DFT results

Q: What does band alignment (HSE06, as a correction to r2SCAN+rVV10) give for the (100) surface plane of orthorhombic CsGdHgTe₃ in Cmcm (atoms: as cut, against: InP) (remark: a learned potential puts a cut that couldn't be used 0.06 J/m² lower)?
A: The barrier height for electron injection from InP (HSE06) is 1.31 eV, the valence-band discontinuity ΔE_v seen by holes from InP (HSE06 hybrid functional) is -1.00 eV and the barrier height min(Φ_e, Φ_h) from InP at the HSE06 level is -1.00 eV.

Q: What does band alignment (HSE06, as a correction to r2SCAN+rVV10) give for the (100) surface plane of monoclinic ScP₅ in P2₁/m (against: InP)?
A: The barrier height for electron injection from InP (HSE06) is -0.62 eV, the valence-band discontinuity ΔE_v seen by holes from InP (HSE06 hybrid functional) is -0.10 eV and the barrier height min(Φ_e, Φ_h) from InP at the HSE06 level is -0.62 eV.